Calculated properties

At the r2SCAN+rVV10 level, the band of the symmetric N-H stretch of NH2 bonded to Mo (one mode per cell) at the reacting site after the step O-MoCl4* + NH3 → O-MoCl3(NH2)* + HCl (earlier: MoCl5 binds at O-H and loses Cl as HCl) on α-cristobalite SiO2(101) with 4.9 single silanols per nm² (1.6 nm² cell) (remark: the product may have lower forms) shows a ⟨d⟩ of the stretching bonds of 1.016 angstrom and a Cartesian IFC between the bonded atoms in the bond direction of 40.8 eV/Å².

At the harmonic transition-state theory on r2SCAN+rVV10//rev-vdW-DF2 level, the reaction SiClF* → SiCl* + F* on Si-terminated C49-TiSi2(021) (axes a < c < b) (remark: the same calculation in rev-vdW-DF2 missed its lab check on barriers) shows a base-10 logarithm of the forward reaction rate constant in s⁻¹ at 200 °C of 2.1, a base-10 logarithm of the forward reaction rate constant in s⁻¹ at 300 °C of 3.9, a base-10 logarithm of the forward reaction rate constant in s⁻¹ at 400 °C of 5.3 and a log10(k_rev/s⁻¹) at 300 °C, per site at unit coverages of 2.3.

According to DFT (r2SCAN), an O atom (bonded to 1 In, 1 Ga and 2 Zn; 3.61 Å from the defect) at interstitial H (charge -1; as H on metal; nearest metals Zn at 1.7 Å, In at 1.9 Å, Zn at 2.9 Å, In at 2.9 Å and In at 3.4 Å) in low-density amorphous InGaZnO4 (5.53 g/cm³) (remark: such values missed their lab check; a learned potential made the glass; usually not the lowest form at this charge) has a nuclear quadrupole coupling constant C_Q of ¹⁷O of -3.64 MHz and an EFG tensor asymmetry of 0.58.

According to r2SCAN (VASP), As on C's site at the stacking fault (4,1) on (0001) in SiC (P63mc) (4H polytype, Zhdanov numbers counted towards the Si face, charge +1) (remark: not checked against measurements; uncertain by about 0.005 eV from the potential step across the fault) has a segregation energy (on the site nearest the fault plane, negative if bound, from the bulk's hexagonal site, from the side of the polar fault on which the guest's energy is lower) of 0.109 eV and a segregation energy (on the lowest site near the fault, negative if bound, from the bulk's hexagonal site, from the side of the polar fault on which the guest's energy is lower) of 0.005 eV.

According to B2GP-PLYP-D3(BJ)//ωB97X-D3(BJ), the gas-phase dissociative ionization e⁻ + Mo(NtBu)(NMe2) → Mo(NtBu) + NMe2⁺ + 2 e⁻ (remark: not checked against measurements; a ground state's spin is unsure; spin-contaminated; the ion is taken intact, though it has a lower isomer) has a thermodynamic threshold energy at 0 K of 12.48 eV.

According to LAK on r2SCAN geometries, a Ga atom (bonded to 4 O and 1 H; to 4 O without the defect; 1.90 Å from the defect) at an O vacancy holding one H (charge -1; as H on metal; the missing O was bonded to 2 Ga and 2 Zn; nearest metals Ga at 1.3 Å, Zn at 1.8 Å, Zn at 2.0 Å, Zn at 3.1 Å and Ga at 3.6 Å) in amorphous In-Ga-Zn-O (In:Ga:Zn = 1:3:6) (remark: such values missed their lab check; a learned potential made the glass; metals trap two of the electrons, and in HSE06 such forms are almost never as stable as charge +1; includes a lasting rearrangement of the glass) has a ⁷¹Ga C_Q of 13.9 MHz.

According to HSE06+D3(BJ)//r2SCAN+rVV10, adsorbed Bi cluster of size n = 2 on Si(111) whose top Si atoms each carry one H (unreacted on the surface) (remark: the same calculation in r2SCAN+rVV10 missed its lab check) has an energy of the heaped or upright form less the flat-lying form of 0.10 eV.

At the scalar-relativistic ωB97M-V level, an isolated neutral P–Lu atom pair (head-on impact, CM-frame energies, lowest electronic state obtained) (remark: not checked against measurements) shows a closest-approach distance at 1 eV of 1.811 angstrom, a closest-approach distance at 3 eV of 1.726 angstrom, a closest-approach distance at 10 eV of 1.546 angstrom, a closest-approach distance at 30 eV of 1.306 angstrom, a closest-approach distance at 100 eV of 1.040 angstrom and a closest-approach distance at 300 eV of 0.798 angstrom.

At the harmonic transition-state theory on rev-vdW-DF2 level, ring-opening reaction of cyclo[CCHCHCHCHCH]* to adsorbed CHCHCHCHCCH over Mo(111) (remark: this method missed its lab check on barriers) shows a base-10 logarithm of the forward reaction rate constant in s⁻¹ at 200 °C of 7.7, a base-10 logarithm of the forward reaction rate constant in s⁻¹ at 300 °C of 8.7, a base-10 logarithm of the forward reaction rate constant in s⁻¹ at 400 °C of 9.4 and a base-10 logarithm of the reverse reaction rate constant in s⁻¹ at 300 °C of 4.2.

According to BEEF-vdW on rescaled rev-vdW-DF2 geometries, inward transport of atomic oxygen at the Al3Ti (110) facet terminated by aluminum (5.7 oxygen adatoms per square nanometer (4 per cell), all left on the surface but the most weakly bound, which moves from its best surface site to its best buried site no deeper than 2.15 Å) (remark: not checked against measurements; metastable, as a structure with another adatom moved lies lower; the saddle leads to a state with another adatom moved) has an Ea (overall, without ZPE) of 0.62 eV.

At the TASK on r2SCAN geometries level, P-doped 4H-SiC (P6₃mc, 1.56% of C sites substituted, 7.6×10²⁰ cm⁻³) (r2SCAN cell dimensions of the dopant-free crystal, periodic neutral dopants, h site 4-fold coordinated by Si, local point group 3m, spin-orbit effects excluded) (remark: the same calculation in HSE06 missed its lab check; another form is close in energy, and other methods may prefer it) shows a calculated bandgap shift of the undoped host with the same number of added electrons and a uniform compensating background of -0.020 eV, a m*_opt (undoped host + jellium, same electron concentration) of 0.407 m_e and an unscreened plasma frequency of the undoped host with the same number of electrons in a jellium background of 1.60 eV.

At the r2SCAN+rVV10 level, a free-standing (011) slab of monoclinic (P21/c) Hf0.5Zr0.5O2 with 8 cation layers (ordered in alternate Hf and Zr planes, lattice relaxed in the film plane, areas from the initial cut, zero adsorbate coverage) (remark: not checked against measurements) shows a mean bond length of surface oxygen with 2 cation neighbours of 1.97 angstrom, an avg. Bader charge of surface O (CN = 2) of -1.21 e, a mean bond length of surface oxygen with 3 cation neighbours of 2.12 angstrom and an avg. Bader charge of surface O (CN = 3) of -1.32 e.

According to optB88-vdW//rev-vdW-DF2, HCO* on PhEt-covered Ru(0001) (1.3 PhEt nm⁻²) (1.59 nm² cell, PhEt: ethylbenzene) (remark: the same calculation in rev-vdW-DF2 missed its lab check on clean surfaces; an adsorbed state may be short-lived) has a formation energy w.r.t. CH4(g) + H2O(g) + H2(g) of 0.94 eV.

At the LAK on r2SCAN geometries level, an In atom (bonded to 6 O; 3.66 Å from the defect) (the higher in coupling of 2 such) at an O vacancy holding two H (charge 0; as two H on metals; the missing O was bonded to 4 In; nearest metals In at 2.1 Å, In at 2.2 Å, In at 2.3 Å, In at 2.3 Å and In at 3.4 Å) in amorphous In-Ga-Zn-O (In:Ga:Zn = 10:1:1) (remark: such values missed their lab check, which had only other elements; a learned potential made the glass) shows a ¹¹⁵In C_Q of 196 MHz.

At the r2SCAN+rVV10 level, HfO2 (Pca2₁) (in-plane lattice fixed to the polar phase's (001) plane at +2% biaxial strain, most stable orientation of this phase) shows a cell volume divided by the number of cation sites of 33.86 Å3 and an in-plane film stress, averaged over the two in-plane directions (tensile > 0) of 6.7 GPa.

According to DFT (r2SCAN), HfO2:La (Pca2₁, 6.25% cation-site substitution, 1.56% of O sites vacant for charge balance) ((111) layer strained biaxially by +2%, random alloy modelled by a single Hf30La2O63 SQS, no domain walls, long axis as 1 and polarization direction as 3, fluorite taken as the nonpolar reference) (remark: not checked against measurements) has an e33 of -1.80 C/m², an e31 of -3.77 C/m², an e32 of -2.26 C/m², an e15 of -0.69 C/m² and an e24 of 0.52 C/m².

At the DFT (PBEsol) level, Hf0.75Zr0.25O2:Sr (Pca2₁, 6.25% cation-site substitution, 3.12% of O sites vacant for charge balance) (0 GPa, Hf23Zr7Sr2O62 quasirandom supercell, single configuration, single domain, 1-axis on the long axis, 3-axis on the polarization vector as defined from cubic fluorite) (remark: not checked against measurements) shows an elastic constant C11 of 346 GPa, an elastic constant C22 of 342 GPa, an elastic constant C33 of 345 GPa, an elastic constant C23 of 115 GPa, an elastic constant C13 of 112 GPa and an elastic constant C12 of 137 GPa.

At the transition-state theory on HSE06-D3(BJ)//r2SCAN+rVV10 level, the etch step (*N)2SiF2 + H2O(g) → (*N)SiF2(OH) + *NH (H2O breaking the Si-N back bond; once the site has reacted with 1 HF) on a-Si3N4 (NH2 areal density = 4.3 nm⁻², NH areal density = 4.3 nm⁻²) (attack on the 1.72 Å bond of the Si with pre-reaction bonds to F (1.59, 1.60 Å) and N (1.72, 1.73 Å), in a cell of 1.16 nm²) (remark: r2SCAN+rVV10 missed its lab check on barriers; its edge-sharing tetrahedra may be unusually reactive; one patch of a glass that a learned potential made; one site of one small amorphous model; the surface is metastable, as it has a lower form) shows a log10 of the rate of passage through the TS in s⁻¹ per free site from the gas-phase reactant at 1 Torr and 25 °C of -16.7, a log10 of the rate of passage through the TS in s⁻¹ per free site from the gas-phase reactant at 1 Torr and 250 °C of -8.7, a log10 of the rate of passage through the TS in s⁻¹ per free site from the gas-phase reactant at 1 Torr and 600 °C of -4.3, a log base 10 of the per-second reaction rate constant of the adsorbed species at 25 °C of -16.2, a log base 10 of the per-second reaction rate constant of the adsorbed species at 250 °C of -4.1 and a log base 10 of the per-second reaction rate constant of the adsorbed species at 600 °C of 2.4.

At the scalar-relativistic r2SCAN level, an isolated neutral C–Al atom pair (lowest electronic state found, unrestricted calculation) shows a number of spin-up minus spin-down electrons with the atoms 0.3 Å apart of 1, a number of spin-up minus spin-down electrons with the atoms 0.35 Å apart of 1, a number of spin-up minus spin-down electrons with the atoms 0.4 Å apart of 1, a number of spin-up minus spin-down electrons with the atoms 0.45 Å apart of 1, a number of spin-up minus spin-down electrons with the atoms 0.5 Å apart of 1 and a number of spin-up minus spin-down electrons with the atoms 0.6 Å apart of 1.

According to PBEsol ΔSCF on r2SCAN+rVV10 geometries, an N atom (bonded to H and 2 C, and to Co of the surface) of intact adsorbed pyrrole on bare Co(0001) (coverage 1.19 per nm²) (remark: its lab check passed, but had no case like this) has a BE(N 1s) relative to the Fermi edge with single-line experimental calibration of 400.18 eV.

According to HSE06 on r2SCAN geometries, an O atom (neighbours Ga at 1.90 Å (which has 3 O), Zn at 2.00 Å (4 O), Zn at 2.00 Å (4 O), Zn at 2.03 Å (4 O); 2.86 Å from the defect) at an O vacancy holding one H (charge -1; as H on metal; the missing O was bonded to 1 Ga and 2 Zn; nearest metals Zn at 1.8 Å, Zn at 2.1 Å, Zn at 2.7 Å, Zn at 2.7 Å and Ga at 2.9 Å) in amorphous gallium zinc oxide with an atomic Ga:Zn ratio of 1:5 (remark: such values missed their lab check; a learned potential made the glass; metals trap two of the electrons, and in HSE06 such forms are almost never as stable as charge +1) has a nuclear quadrupole coupling constant C_Q of ¹⁷O of -2.89 MHz and an EFG tensor asymmetry of 0.53.

According to LAK on r2SCAN geometries, an O atom (bonded to 3 In and 1 Ga; 3.87 Å from the defect) at interstitial H (charge -1; as a hydroxyl; nearest metals In at 2.5 Å, In at 2.7 Å, In at 2.7 Å, In at 2.7 Å and In at 2.8 Å) in amorphous indium gallium oxide with an atomic In:Ga ratio of 3:1 (remark: such values missed their lab check; a learned potential made the glass; it may ionize in a larger cell; metals trap two of the electrons, and in HSE06 such forms are almost never as stable as charge +1) has a nuclear quadrupole coupling constant C_Q of ¹⁷O of -1.54 MHz.

According to r2SCAN+rVV10, a shorted FeCAP made of (001)-oriented Pca21 HfO2 and Nb(110) electrodes (t = 8 cation planes, Nb (bcc) strained to film, abrupt, single-domain, P relative to Fm-3m fluorite) (remark: not checked against measurements) has an out-of-plane polarisation at the film centre normalised to the bulk value of 106 %.

According to detailed balance with unit sticking on RPBE//rev-vdW-DF2, cyclo[CH(SiH3)CHCHCHCH] adsorbed on Si-terminated PtSi(011) (axes b < a < c) (remark: the same calculation in rev-vdW-DF2 missed its lab check on binding energies) has a log10(kd/s⁻¹) for desorption at 200 °C of 9.1, a log10(kd/s⁻¹) for desorption at 300 °C of 10.7 and a log10(kd/s⁻¹) for desorption at 400 °C of 11.8.

At the transition-state theory on HSE06-D3(BJ)//r2SCAN+rVV10 level, the reaction [C6H6N]* + Ti(NMe2)4 → NMe2* + [C6H6N]Ti(NMe2)3 (Ti(NMe2)4 = tetrakis(dimethylamido)titanium) at a full inhibitor layer of aniline (bound by aniline + OH* → C6H6N* + H2O; 2.7 per nm²), less one molecule per cell, on a-TiO2 with an OH site density of 4.1 sites/nm² (surface cell area 1.46 nm², p = 10 Pa) (remark: not checked against measurements; no saddle was found; one patch of a glass that a learned potential made; the products lie above the transition state; with estimated vibrations) shows a common logarithm of the net per-site reaction rate in s⁻¹ at 150 °C, competition from other reactions ignored of 0.8, a common logarithm of the net per-site reaction rate in s⁻¹ at 250 °C, competition from other reactions ignored of 2.1 and a common logarithm of the net per-site reaction rate in s⁻¹ at 350 °C, competition from other reactions ignored of 2.2.

According to DFT (r2SCAN), the •Si≡Si3 defect near the HfO2/Si(001) interface (0.7 Å into the Si from interface 2, the lower (001) face of Si against HfO2, total charge 0, reaction: Si• + HCl → Si-Cl + H) (remark: one path at one site in one model; the released atom ends up bonded, not free; the products have a lower arrangement; not checked against measurements) has an EFS relative to neutral DB + HCl(g) of -0.84 eV.

According to ωB97X-D3(BJ), the addition OsO4(g) + H2(g) → OsH(O)3(OH)(g) (remark: a species has a lower, rearranged form) has a Hirshfeld atomic charge q(Os) in the product of 0.83 e.

According to rev-vdW-DF2, one nitrogen atom incorporated on the nickel sublattice of NiAl at 4.2 Å below the Al/Ni-terminated (110) face (nitrogen relaxes away from the ideal site) (remark: this method missed its lab check on pure metals) has a reaction energy for substituting N for Ni, consuming NH3(g) and releasing 3/2 H2(g) and ferromagnetic Ni(s) of 2.06 eV.

At the DFT (r2SCAN) level, the coherent twin boundary on (111) in BN (F-43m) (a rotation twin, under 2% compressive biaxial strain in the plane) shows a dilatation normal to the fault plane of 0.017 angstrom and a change in electron potential energy across the fault in the direction of the cation face of 0.027 eV.

At the scalar-relativistic r2SCAN level, an isolated pair of neutral Sc and Rb atoms (lowest electronic state found) shows an E_HOMO at R = 2 Å of -2.63 eV, an E_HOMO at R = 2.2 Å of -2.81 eV, an E_HOMO at R = 2.4 Å of -2.85 eV, an E_HOMO at R = 2.6 Å of -2.75 eV, an E_HOMO at R = 2.8 Å of -2.59 eV and an E_HOMO at R = 3 Å of -2.41 eV.

At the DFT (PBEsol) level, the 1/2⟨110⟩ edge dislocation in Al (Fm-3m) (slip vector 1/2⟨110⟩ on (111), line sense along ⟨112⟩, dipole configuration with 25 Å between the two cores) (remark: not checked against measurements; the shear moduli aren't converged; includes a splitting whose width the cell sets) shows an E_core (rc = b) of 0.108 eV/Å.

According to ωB97M-V//ωB97X-D3(BJ), gaseous IrO2F (name: fluorodioxoiridium) has an electronic energy of the triplet state with respect to the singlet state of 0.32 eV.